First-principles data

PET-OMAD-S (machine-learned potential) gives triclinic Na4Ga4As3P in P1 a lowest optical phonon frequency at Γ (imaginary shown as negative) of 49.83 cm⁻¹.
TM predicts that monoclinic PbO2 in C2/m (remark: doubtful: it includes the strain energy of another functional's geometry) has an E_form of -0.92 eV atom⁻¹. Experimentally, PbO2 (β, P42/mnm) has a formation enthalpy of -66.12 kcal/mol (298 K).
HSE predicts that monoclinic YAlPAs in Cm has a calculated minimum direct band gap of 0.730 eV and a median optical transition energy of 4.029 eV.
r²SCAN gives orthorhombic TiPdGe in Pnma (-1% (100) biaxial strain) a longest Ge bond length in the first coordination shell of 2.790 Å and a lattice strain Δd/d_0 of the (100) planes of 1.019 %.
GGA-PBEsol predicts that orthorhombic W4IrPtNi2Al8 in Fmm2 has an E_form of -0.33 eV atom⁻¹.
r²SCAN predicts that tetragonal Zr2CrAg in P4/mmm (+2% (001) biaxial strain) has a cell length a of 3.288 Å, a c-axis length of 6.912 Å, a ρ of 7.608 g/cm3, a mean nearest-neighbour distance of 2.839 Å, a minimum first-shell distance around Cr of 2.776 Å and a longest Cr bond length in the first coordination shell of 2.776 Å.
PET-OMat-S (machine-learned potential) gives monoclinic AgSnAs in C2 a lowest optical phonon frequency at Γ (imaginary shown as negative) of 29.74 cm⁻¹.
optB88-vdW predicts that monoclinic Ag2CuAu9 in C2/m has an electronic density of states near the Fermi level (within about 0.4 eV) of 0.274 states/eV per atom.